Calculated properties

| crystal | space group | method | result |
|---|---|---|---|
| CsCl-type CaCd | - | r²SCAN | enthalpy of formation -0.37 eV/atom |
| Y$_{3}$RhSn$_{2}$ | Pnma, #62 | HSE | computed bandgap 0.00 eV |
| Gd$_{3}$CuSiS$_{7}$ | P6$_{3}$, #173 | r²SCAN | m$_{e}$* in the ab plane 1.4 m₀; effective electron mass in the c direction 0.98 m₀ |
| Ca$_{2}$RhNbO$_{6}$ | P2$_{1}$/c, #14 | HSE | computed bandgap 2.69 eV |